Simulation summary

* Ba3CaOCl6 (space group P63mc, #186): r²SCAN+rVV10 hydrostatic piezoelectric coefficient dh 3.4 pC/N, minimum principal converse piezoelectric coefficient d with the field along the polar axis -3.8 pC/N, largest shear component of the piezoelectric tensor dij 12.4 pC/N, maximum thickness-shear electromechanical coupling coefficient k² 2.6 %
* AgGaI4 (space group I-4, #82): r²SCAN+rVV10 hydrostatic piezoelectric coefficient dh 0.0 pC/N, largest shear component of the piezoelectric tensor dij 24.8 pC/N, maximum thickness-shear electromechanical coupling coefficient k² 2.3 %
* Ca2SbO3(OH)3 (space group P63cm, #185): DFT (r2SCAN) hydrostatic piezoelectric coefficient dh 17.5 pC/N, minimum principal converse piezoelectric coefficient d with the field along the polar axis 1.0 pC/N, largest shear component of the piezoelectric tensor dij 10.2 pC/N, maximum thickness-shear electromechanical coupling coefficient k² 13.2 %
* RbNaSiO3 (space group Pc, #7): DFT (r2SCAN) hydrostatic piezoelectric coefficient dh 0.4 pC/N, largest shear component of the piezoelectric tensor dij 40.5 pC/N
* RbNbB2O6 (space group Cc, #9): DFT (r2SCAN) hydrostatic piezoelectric coefficient dh 9.3 pC/N, largest shear component of the piezoelectric tensor dij 23.1 pC/N, maximum thickness-shear electromechanical coupling coefficient k² 19.2 %
* Ba3O2(O2) (space group Imm2, #44): DFT (r2SCAN) hydrostatic piezoelectric coefficient dh 4.9 pC/N, minimum principal converse piezoelectric coefficient d with the field along the polar axis -3.7 pC/N, largest shear component of the piezoelectric tensor dij 11.4 pC/N, maximum thickness-shear electromechanical coupling coefficient k² 3.1 %
* ordered Na0.25Li0.75I (space group P3m1, #156): r²SCAN+rVV10 hydrostatic piezoelectric coefficient dh 4.0 pC/N, minimum principal converse piezoelectric coefficient d with the field along the polar axis -7.0 pC/N, largest shear component of the piezoelectric tensor dij 39.2 pC/N, maximum thickness-shear electromechanical coupling coefficient k² 10.6 %
* Cs2S3 (space group Cmc21, #36): r²SCAN+rVV10 hydrostatic piezoelectric coefficient dh 0.7 pC/N, minimum principal converse piezoelectric coefficient d with the field along the polar axis -7.9 pC/N, largest shear component of the piezoelectric tensor dij 16.0 pC/N, maximum thickness-shear electromechanical coupling coefficient k² 1.6 %
* BaZrGe3O9 (space group P-6c2): DFT (r2SCAN) hydrostatic piezoelectric coefficient dh 0.0 pC/N, largest shear component of the piezoelectric tensor dij 1.3 pC/N, maximum thickness-shear electromechanical coupling coefficient k² 0.1 %
* Li4H3F (space group P3m1): DFT (r2SCAN) hydrostatic piezoelectric coefficient dh 12.4 pC/N, minimum principal converse piezoelectric coefficient d with the field along the polar axis -24.3 pC/N, largest shear component of the piezoelectric tensor dij 67.5 pC/N, maximum thickness-shear electromechanical coupling coefficient k² 42.5 %
* TaO(PO4) (space group Ama2, #40): DFT (r2SCAN) hydrostatic piezoelectric coefficient dh 15.8 pC/N, minimum principal converse piezoelectric coefficient d with the field along the polar axis -5.6 pC/N, largest shear component of the piezoelectric tensor dij 24.4 pC/N, maximum thickness-shear electromechanical coupling coefficient k² 24.2 %
* Ca2CdP2 (space group Cmc21, #36): r²SCAN+rVV10 hydrostatic piezoelectric coefficient dh 6.9 pC/N, minimum principal converse piezoelectric coefficient d with the field along the polar axis -12.3 pC/N, largest shear component of the piezoelectric tensor dij 25.6 pC/N, maximum thickness-shear electromechanical coupling coefficient k² 9.3 %
* Ba4O3(O2) (space group I4mm, #107): DFT (r2SCAN) hydrostatic piezoelectric coefficient dh 11.6 pC/N, minimum principal converse piezoelectric coefficient d with the field along the polar axis -3.9 pC/N, largest shear component of the piezoelectric tensor dij 16.9 pC/N, maximum thickness-shear electromechanical coupling coefficient k² 5.3 %
* LiBaVO4 (space group I-4, #82): DFT (r2SCAN) hydrostatic piezoelectric coefficient dh 0.0 pC/N, largest shear component of the piezoelectric tensor dij 19.6 pC/N, maximum thickness-shear electromechanical coupling coefficient k² 7.1 %
* lithium sodalite (Li4Al3Si3O12Cl): DFT (r2SCAN) hydrostatic piezoelectric coefficient dh 0.0 pC/N, largest shear component of the piezoelectric tensor dij 4.5 pC/N, maximum thickness-shear electromechanical coupling coefficient k² 2.0 %
* SrAlHO2 (space group Ima2, #46): DFT (r2SCAN) hydrostatic piezoelectric coefficient dh 20.3 pC/N, minimum principal converse piezoelectric coefficient d with the field along the polar axis 1.1 pC/N, largest shear component of the piezoelectric tensor dij 30.3 pC/N, maximum thickness-shear electromechanical coupling coefficient k² 12.2 %